Ti4Ru3Ag [Pmmm, no. 47], at the lattice parameters of Ti4Ru3Cu by WC → average DOS within approximately ±0.2 eV of the Fermi level 0.677 states/eV per atom
InYSn2 [P4/mmm, no. 123] by SCAN → average DOS within approximately ±0.2 eV of the Fermi level 0.388 states/eV per atom
Ag5SnSb [P4/mmm, no. 123] by HSE → average DOS within approximately ±0.2 eV of the Fermi level 0.277 states/eV per atom
AlPt [P4/mmm] by r²SCAN+SOC → average DOS within approximately ±0.2 eV of the Fermi level 0.324 states/eV per atom